Simulation summary

clean Ru(0001) surface, reaction C12H28NSi* → CH2* + C11H26NSi* at a full inhibitor layer of (dimethylamino)dimethyl(octyl)silane (bound by SiMe2(nOct)(NMe2) → SiC12H28N* + ½ H2; 1.9 per nm²), 1.57 nm² supercell | optB88-vdW//r2SCAN+rVV10 (remark: r2SCAN+rVV10 missed its lab check on layers' densities and losses; some of the layer's molecules broke further as it was packed; the products may lie far above their lowest places; the reference surface relaxed to a lower form) | reaction energy with products adsorbed 0.20 eV
amorphous Ta2O5 with 4.7 OH/nm² after Mo(cht)(CO)3 → Mo(cht)(CO)2* + CO, reaction Mo(cht)(CO)2* + H2 → Mo(cht)(CO)(H2)* + CO, 1.27 nm² supercell | rev-vdW-DF2//r2SCAN+rVV10 (remark: not checked against measurements; one patch of a glass that a learned potential made; the ligand could probably leave far faster unaided; the slab has a lower form) | activation barrier relative to the adsorbed state 1.87 eV | saddle-point energy relative to the isolated reactants 1.77 eV
bare TiN(100) slab, reaction MoO2(acac)2 → C10H13MoO6* + H* (by C-H scission, on the surface's metal atoms; MoO2(acac)2 = bis(acetylacetonato)dioxomolybdenum), in-plane cell area 1.78 nm², pressure of the gas 10 Pa | transition-state theory on rev-vdW-DF2//r2SCAN+rVV10 (remark: this method missed its lab check on sticking probabilities; assumes that the H is carried off; crowded by its periodic images; the adsorbed molecule has a nearly broken bond; with estimated vibrations) | log10 of the net rate per site in s⁻¹ at 150 °C, ignoring competing reactions -0.7 | log10 of the net rate per site in s⁻¹ at 250 °C, ignoring competing reactions 1.7 | log10 of the net rate per site in s⁻¹ at 350 °C, ignoring competing reactions 3.3 | log10 of the net rate per site in s⁻¹ at 450 °C, ignoring competing reactions 3.9
bare Cu(111), reaction RuO4 → RuO3* + O* at a full inhibitor layer of butyl(dimethylamino)dimethylsilane (bound by SiMe2(nBu)(NMe2) → SiC8H20N* + ½ H2; 1.3 per nm²), 1.48 nm² cell, gas at 10 Pa | transition-state theory on rev-vdW-DF2//r2SCAN+rVV10 (remark: not checked against measurements; with estimated vibrations) | activation energy for reaction out of the adsorbed state from the Arrhenius equation at 250 °C 1.18 eV | log10 of the first-order rate constant for reaction of the adsorbed species, in s⁻¹, at 250 °C 1.9 | decadic logarithm of the reverse reaction rate constant, k in s⁻¹, at 250 °C 12.3 | log10 of the forward turnover frequency in s⁻¹ at 250 °C, neglecting the reverse reaction 1.9
a-HfO2 (F coverage: 6.7 nm⁻²), reaction MoO2Cl2 → MoO2Cl* + Cl*, in-plane cell area 1.19 nm², pressure of the gas 10 Pa | transition-state theory on HSE06-D3(BJ)//r2SCAN+rVV10 (remark: r2SCAN+rVV10 missed its lab check on sticking probabilities; includes a rearrangement of the surface; one patch of a glass that a learned potential made; the product can fall back, so it assumes a further step that takes 1 s; the slab has a lower form; with estimated vibrations) | log10 of the net rate per site in s⁻¹ at 150 °C, ignoring competing reactions -6.4 | log10 of the net rate per site in s⁻¹ at 250 °C, ignoring competing reactions -2.7 | log10 of the net rate per site in s⁻¹ at 350 °C, ignoring competing reactions -0.9 | log10 of the net rate per site in s⁻¹ at 450 °C, ignoring competing reactions -2.0
a-Al2O3 with a surface OH coverage of 7.2 per nm², reaction O-H* + MoCl5 → O-MoCl4* + HCl at a full inhibitor layer of phenylphosphonic acid (bound by PhPO3H2 + OH* → PC6H6O3* + H2O; 3.6 per nm²), 1.11 nm² supercell | r2SCAN+rVV10 (remark: one patch of a glass that a learned potential made; the slab has a lower form) | Bader atomic charge of the O atom taking part in the reaction, at the transition state -1.41 e | Bader atomic charge of the H atom taking part in the reaction, at the transition state 0.63 e | Bader atomic charge of the Mo atom taking part in the reaction, at the transition state 2.09 e | Bader atomic charge of the Cl atom taking part in the reaction, at the transition state -0.59 e
a-SiO2 with a surface OH coverage of 4.1 per nm², reaction CoCp(CO)2 → Co(C5H5)(CO)* + CO (CoCp(CO)2 = dicarbonyl(cyclopentadienyl)cobalt) at a full inhibitor layer of acetic acid (bound by AcOH + OH* → C2H3O2* + H2O; 3.4 per nm²), in-plane cell area 1.45 nm², pressure of the gas 10 Pa | transition-state theory on optB88-vdW//r2SCAN+rVV10 (remark: not checked against measurements; from a constrained structure, not a true saddle; one patch of a glass that a learned potential made; the slab has a lower form; with estimated vibrations) | log10 of the net rate per site in s⁻¹ at 150 °C, ignoring competing reactions -19.0 | log10 of the net rate per site in s⁻¹ at 250 °C, ignoring competing reactions -15.3 | log10 of the net rate per site in s⁻¹ at 350 °C, ignoring competing reactions -12.8
a-Si3N4 surface bearing 4.3 NH2 groups and 4.3 NH groups per nm², reaction N-H* + Ir(MeCp)(chd) → N-Ir(chd)* + MeCpH (Ir(MeCp)(chd) = (1,3-cyclohexadiene)(methylcyclopentadienyl)iridium), 1.16 nm² supercell | optB88-vdW//r2SCAN+rVV10 (remark: not checked against measurements; includes a surface proton's move; its edge-sharing tetrahedra may be unusually reactive; one patch of a glass that a learned potential made; the slab has a lower form) | reaction energy before product desorption, relative to the separated reactants -0.01 eV | ΔE, separated reactants → separated products 0.56 eV | product desorption energy 0.57 eV
bare TaN(100), cubic phase, distorted, reaction hexyne → C6H9* + H* (by C-H scission, on the surface's metal atoms; hexyne = 3-hexyne), 1.54 nm² supercell | r2SCAN+rVV10 (remark: this method missed its lab check on barriers; a structure isn't fully relaxed; the ideal slab's distortion is peculiar to this cell) | activation barrier relative to the adsorbed state 1.11 eV | saddle-point energy relative to the isolated reactants -1.36 eV
clean W(110) surface, HfCl4 adsorbed on a full inhibitor layer of octylphosphonic acid (bound by OctPO3H2 → PC8H18O3* + ½ H2; 5.4 per nm²), 1.48 nm² supercell | r2SCAN+rVV10 (remark: not checked against measurements) | adsorption energy of the intact molecule, negative when bound -0.47 eV
bare NiAl(110) slab, reaction HfCp(NMe2)3 → Hf(C5H5)(NMe2)2* + NMe2* (HfCp(NMe2)3 = (cyclopentadienyl)tris(dimethylamido)hafnium), in-plane cell area 0.92 nm², pressure of the gas 10 Pa | transition-state theory on optB88-vdW//r2SCAN+rVV10 (remark: r2SCAN+rVV10 missed its lab check on sticking probabilities; crowded by its periodic images; the product can fall back, so it assumes a further step that takes 1 s; the saddle may be that of another motion) | log10 of the net rate per site in s⁻¹ at 150 °C, ignoring competing reactions -8.0 | log10 of the net rate per site in s⁻¹ at 250 °C, ignoring competing reactions -10.1 | log10 of the net rate per site in s⁻¹ at 350 °C, ignoring competing reactions -11.5 | log10 of the net rate per site in s⁻¹ at 450 °C, ignoring competing reactions -12.5
clean copper (111) versus OH-terminated amorphous Ta2O5 (4.7 OH/nm²), initial uptake of bis(cyclopentadienyl)dimethylhafnium with no inhibitor, 10 Pa precursor partial pressure | transition-state theory on r2SCAN+rVV10 (no better than guessing on published processes) (remark: this method missed its lab check on sticking probabilities; first steps on ideal surfaces, not a film's selectivity; one patch of a glass that a learned potential made; the limits are for a further step that takes 1 s or no time; the slab has a lower form; this approach missed its lab check on selectivity; uptake on Cu(111) may be too high; uptake on Ta2O5 may be too high) | log10 uptake-rate ratio, Cu(111) over Ta2O5, at 150 °C (lower bound) -6.3 | log10 uptake-rate ratio, Cu(111) over Ta2O5, at 250 °C (lower bound) -6.0 | log10 uptake-rate ratio, Cu(111) over Ta2O5, at 350 °C (lower bound) -5.7 | upper limit of log10(R_Cu(111)/R_Ta2O5) for uptake at 150 °C -2.3
hydroxylated rutile SnO2(110), with 4.7 terminal OH and 4.7 bridging OH per nm², tricarbonyl(trimethylenemethane)ruthenium adsorbed on a full inhibitor layer of (dimethylamino)trimethylsilane (bound by SiMe3(NMe2) + H* → SiC3H9* + C2H7N; 2.3 per nm²), 1.29 nm² cell | optB88-vdW//r2SCAN+rVV10 (remark: not checked against measurements; sensitive to the slab's thickness) | adsorption energy of the intact molecule, negative when bound -0.52 eV
clean Mo(110) surface, reaction Ru(tmm)(CO)3 → Ru(tmm)(CO)3* (between the inhibitors; Ru(tmm)(CO)3 = tricarbonyl(trimethylenemethane)ruthenium) at a full inhibitor layer of (dimethylamino)trimethylsilane (bound by SiMe3(NMe2) → SiC5H14N* + ½ H2; 2.0 per nm²), in-plane cell area 1.54 nm², pressure of the gas 10 Pa | transition-state theory on r2SCAN+rVV10 (remark: not checked against measurements; from a constrained structure, not a true saddle; its electronic state is in doubt; the inhibitors move aside, over an unknown barrier; the top may be a constrained point on the way into the layer; with estimated vibrations) | activation energy for reaction out of the adsorbed state from the Arrhenius equation at 250 °C 0.27 eV | lg(A/s⁻¹) for the forward reaction of the adsorbed reactant, T = 250 °C 11.0 | log10 of the first-order rate constant for reaction of the adsorbed species, in s⁻¹, at 250 °C 8.4
amorphous MoO3 with 4.1 OH per nm² (a model of molybdenum's native oxide), carrying the product of Ru(chd)(CO)3 → Ru(chd)(CO)2* + CO, reaction Ru(chd)(CO)2* + H2 → Ru(chd)(CO)2(H2) (which leaves the surface), 1.46 nm² supercell | rev-vdW-DF2//r2SCAN+rVV10 (remark: not checked against measurements; one patch of a glass that a learned potential made; the precursor's own reaction is doubtful) | ΔE, separated reactants → separated products 1.22 eV
Si(100)-(2×1) with one Si–NH2 and one Si–H per dimer and all Si–NH2 sites along the same edge of the row, reaction Ru(tmm)(CO)3 → Ru(tmm)(CO)2* + CO (Ru(tmm)(CO)3 = tricarbonyl(trimethylenemethane)ruthenium) at a full inhibitor layer of butanethiol (bound by BuSH + NH2* → C4H9S* + NH3; 3.4 per nm²), less one molecule per cell,, in-plane cell area 1.18 nm², pressure of the gas 10 Pa | transition-state theory on rev-vdW-DF2//r2SCAN+rVV10 (remark: not checked against measurements; an unconfirmed saddle; the separated products may be too high; with estimated vibrations) | log10 of the net rate per site in s⁻¹ at 150 °C, ignoring competing reactions -16.5 | log10 of the net rate per site in s⁻¹ at 250 °C, ignoring competing reactions -13.3 | log10 of the net rate per site in s⁻¹ at 350 °C, ignoring competing reactions -11.2
amorphous WO3 with 4.1 OH per nm² (a model of tungsten's native oxide), reaction Mo(MeCp)(CO)2(NO) → Mo(CO)2(NO)* + MeCp* (Mo(MeCp)(CO)2(NO) = dicarbonyl(methylcyclopentadienyl)(nitrosyl)molybdenum), 1.46 nm² cell, gas at 10 Pa | transition-state theory on HSE06-D3(BJ)//r2SCAN+rVV10 (remark: r2SCAN+rVV10 missed its lab check on sticking probabilities; from a constrained structure, not a true saddle; one patch of a glass that a learned potential made; with estimated vibrations) | log10 of the first-order rate constant for reaction of the adsorbed species, in s⁻¹, at 250 °C 1.1
bare Mo(110) versus α-cristobalite SiO2(101) with 4.9 single silanols per nm², initial uptake of bis(ethylbenzene)molybdenum with no inhibitor, 10 Pa precursor partial pressure | transition-state theory on optB88-vdW//r2SCAN+rVV10 (no better than guessing on published processes) (remark: r2SCAN+rVV10 missed its lab check on sticking probabilities; first steps on ideal surfaces, not a film's selectivity; the limits are for a further step that takes 1 s or no time; this approach missed its lab check on selectivity; uptake on Mo(110) may be too high; uptake on hydroxylated cristobalite may be too low) | lower limit of log10 of the uptake rate on Mo(110) over that on hydroxylated cristobalite (150 °C) 8.0 | lower limit of log10 of the uptake rate on Mo(110) over that on hydroxylated cristobalite (250 °C) 7.6 | lower limit of log10 of the uptake rate on Mo(110) over that on hydroxylated cristobalite (350 °C) 7.4 | upper limit of log10 of the uptake rate on Mo(110) over that on hydroxylated cristobalite (150 °C) 9.7 | upper limit of log10 of the uptake rate on Mo(110) over that on hydroxylated cristobalite (250 °C) 11.6 | upper limit of log10 of the uptake rate on Mo(110) over that on hydroxylated cristobalite (350 °C) 12.9